First-principles data

Formula & Symmetry & Case & Functional & Surface energy [J/m²] \\
\hline
Ti$_{2}$HfN$_{3}$(110) slab & I4/mmm & film 4.3 angstroms in thickness & PET-MAD-S 1.6 (machine-learned potential) & 1.54 \\